1. Zr<sub>2</sub>Al<sub>2</sub>O<sub>7</sub> in non-crystalline form, reaction Al-O + HCl → Al-Cl + H-O of one molecule with one Al-O bond, for cleavage of an individual 1.85 Å Al–O bond chosen for a low-lying transition state, target Al bearing 5 O, departing O shared by 1 Al and 3 Zr at 91°, 101° and 110° to that bond: r²SCAN+rVV10 (remark: this method missed its lab check on reaction energies; a learned potential made the glass; other bonds change too; the search is unsure in glasses with a metal; the molecule falls apart with no barrier; the attacked bond doesn't fully break) ΔG<sub>rxn</sub> (25 °C, each gas at 1 bar) 0.95 eV, ΔG<sub>rxn</sub> (400 °C, each gas at 1 bar) 1.55 eV, ΔG<sub>rxn</sub> (900 °C, each gas at 1 bar) 2.33 eV
2. HfSiO<sub>4</sub> in non-crystalline form, reaction Si-O + HBr → Si-Br + H-O of one molecule with one Si-O bond, for one 1.63 Å bond taken as typical, with O (linking 1 Si and 1 Hf at 137°) displaced from the attacked Si (4-fold coordinated by O): r²SCAN+rVV10 (remark: this method missed its lab check on reaction energies; a learned potential made the glass; other bonds change too; the search is unsure in glasses with a metal; the molecule splits at another bond first) ΔG<sub>rxn</sub> (25 °C, each gas at 1 bar) 1.43 eV, ΔG<sub>rxn</sub> (400 °C, each gas at 1 bar) 2.03 eV, ΔG<sub>rxn</sub> (900 °C, each gas at 1 bar) 2.79 eV